According to r²SCAN+rVV10, the reaction Ti-O + NH3 → Ti-NH2 + H-O of one molecule with one Ti-O bond in amorphous SrTiO<sub>3</sub> network (attack on Ti in one TiO4 unit, breaking a representative 1.78 Å bond to O with 1 Ti and 3 Sr neighbors at 99°, 108° and 133° to that bond) (remark: this method missed its lab check on reaction energies; a learned potential made the glass; other bonds change too; the search is unsure in glasses with a metal; the attacked bond doesn't fully break) has an E(product) − E(empty glass) − E(free molecule) of 1.43 eV.
According to HSE06 on r²SCAN geometries, an O atom (bonded to 3 In; 3.49 Å from the defect) at interstitial H (charge -1; as H on metal; nearest metals In at 1.9 Å, In at 2.8 Å, In at 2.8 Å, In at 3.1 Å and In at 3.5 Å) in amorphous In2O3 (remark: such values missed their lab check; a learned potential made the glass; usually not the lowest form at this charge) has a ¹⁷O QCC (C_Q) of 5.79 MHz.